{"compound": "wurtzite GaN", "space_group": "P63mc", "system": "As on N's site next to Li on Ga's site, charge -1, spin 1/2, about C3v symmetry, nucleus: Li with 3 N at 1.96 Å, 1 As at 2.39 Å and 3 Ga at 2.64 Å, part of the defect, 2.39 Å from the atom with the most spin", "method": "PBEsol on HSE06 geometries", "isotropic ⁷Li hyperfine coupling a [MHz]": 0.89, "axial ⁷Li hyperfine coupling b (A∥ = a + 2b) [MHz]": 1.51, "quadrupole coupling eQVzz/h of ⁷Li [MHz]": -0.35, "net spin on the atom (in its Voronoi cell) [electrons]": 0.039}
{"compound": "wurtzite AlN", "space_group": "P63mc", "system": "N monovacancy paired with a Li atom occupying an Al lattice site, charge +2, spin 1/2, about Cs symmetry, nucleus: Li with 3 N at 1.86 to 2.20 Å, part of the defect, 2.2 Å from the atom with the most spin", "method": "HSE06", "isotropic ⁷Li hyperfine coupling a [MHz]": -11.7, "axial ⁷Li hyperfine coupling b (A∥ = a + 2b) [MHz]": 3.51, "quadrupole coupling eQVzz/h of ⁷Li [MHz]": 0.53, "field-gradient asymmetry η": 0.49, "net spin on the atom (in its Voronoi cell) [electrons]": 0.032, "net s spin on the atom (in its PAW sphere) [electrons]": -0.001}
{"compound": "beta-Ga2O3", "system": "Li interstitial paired with a Li atom occupying a Ga lattice site, charge 0, spin 1/2, on the Ga site with 4 O at a mean 1.84 Å, about C1 symmetry, nucleus: Li with 3 O at 1.79 to 1.95 Å, 1 Li at 2.24 Å and 1 Ga at 2.49 Å, part of the defect, 3.14 Å from the atom with the most spin", "method": "PBEsol on HSE06 geometries", "remark": "a lower, rearranged state exists", "isotropic ⁷Li hyperfine coupling a [MHz]": -0.26, "axial ⁷Li hyperfine coupling b (A∥ = a + 2b) [MHz]": 0.53, "net spin on the atom (in its Voronoi cell) [electrons]": 0.000}
{"compound": "diamond (C)", "system": "substitutional Li dopant, charge +1, spin 1, about C3v symmetry, nucleus: Li with 10 C at 1.73 to 2.43 Å, part of the defect, 1.73 Å from the atom with the most spin", "method": "HSE06", "remark": "may be spin-contaminated", "isotropic ⁷Li hyperfine coupling a [MHz]": 76.5, "axial ⁷Li hyperfine coupling b (A∥ = a + 2b) [MHz]": -6.59, "quadrupole coupling eQVzz/h of ⁷Li [MHz]": -0.09, "net spin on the atom (in its Voronoi cell) [electrons]": 0.223, "net s spin on the atom (in its PAW sphere) [electrons]": 0.019, "net p spin on the atom (in its PAW sphere) [electrons]": 0.067}
{"compound": "ZnGaInO4", "space_group": "P2/m", "system": "Li atom occupying a Zn lattice site paired with a Ga-on-Zn antisite defect, Ga and Zn ordered in rows, charge +1, spin 1/2, about C1 symmetry, nucleus: Li with 4 O at 1.92 to 2.03 Å, part of the defect, 2.01 Å from the atom with the most spin", "method": "DD-PBE0 on HSE06 geometries", "isotropic ⁷Li hyperfine coupling a [MHz]": -3.16, "axial ⁷Li hyperfine coupling b (A∥ = a + 2b) [MHz]": 2.63, "quadrupole coupling eQVzz/h of ⁷Li [MHz]": -0.14, "net spin on the atom (in its Voronoi cell) [electrons]": -0.004}
{"compound": "Si-I", "system": "Li interstitial paired with a substitutional Au dopant, charge +1, spin 3/2, about C3v symmetry, nucleus: Li with 9 Si at 2.45 to 2.77 Å and 1 Au at 2.47 Å, part of the defect, 2.47 Å from the atom with the most spin", "method": "PBEsol on HSE06 geometries", "remark": "the ground state is unsure", "isotropic ⁷Li hyperfine coupling a [MHz]": 3.64, "axial ⁷Li hyperfine coupling b (A∥ = a + 2b) [MHz]": 0.36, "quadrupole coupling eQVzz/h of ⁷Li [MHz]": 0.10, "net spin on the atom (in its Voronoi cell) [electrons]": 0.059}